First-principles data

1. Ga2TeSeS (space group Cc): r2SCAN+rVV10 elastic constant C46 1.7 GPa
2. Pt3RhTe8 (space group #166): r2SCAN+rVV10 average interband ε₂ between 800 and 2500 nm 15
3. C20H28CuNa2O26 (space group #12): r2SCAN+rVV10 crystallographic density Dx 1.86 g/cm^3
4. ErTl (space group #221): r2SCAN nearest-neighbour bond length d(Er–Tl) 3.24 Å
5. LiCd2AlTe4 (space group #82): r2SCAN+rVV10 elastic constant C16 -0.4 GPa
6. Zr3RhCu2 (space group #65): r2SCAN D(EF) 0.91 per eV per atom
7. MgFe4Pt5 (space group P4/mmm): r2SCAN mean atomic volume 14.2 Å³/atom
8. LiNO3·3H2O (space group #63): HSE06 calculated minimum direct energy gap 5.58 eV, calculated Eg (with SOC) 5.45 eV
9. Sr2Ca3Pd2 (space group C2/m): r2SCAN nearest-neighbour bond length d(Ca–Pd) 2.97 Å, nearest-neighbour bond length d(Sr–Pd) 3.14 Å
10. RhPtZn6 (space group Fmmm): r2SCAN D(EF) 0.32 per eV per atom
11. LiTlS (space group P4/nmm): r2SCAN+rVV10 enthalpy of formation -0.93 eV atom⁻¹
12. LaCu4Zn2 (space group I4/mmm): r2SCAN minimum Cu–Cu interatomic distance 2.45 Å, minimum Zn–Zn interatomic distance 2.55 Å, nearest-neighbour bond length d(La–Cu) 2.85 Å
13. Pd7Zn3 (space group #12): r2SCAN mean atomic volume 14.4 Å³/atom
14. K3UPu2S6 (space group #12): r2SCAN+rVV10 net magnetization 1.08 Bohr magnetons per atom
15. Mg6Ag5Zn (space group P2/m): r2SCAN nearest-neighbour bond length d(Mg–Ag) 2.85 Å, nearest-neighbour bond length d(Mg–Zn) 2.85 Å
16. KTl3F6 (space group #87): r2SCAN shifted to the HSE06 gap long-wavelength refractive index 1.71, ε∞ 2.91, index of refraction n for 589 nm light 1.74, static electronic birefringence 0.009, birefringence at 589 nm 0.008, Abbe's number 30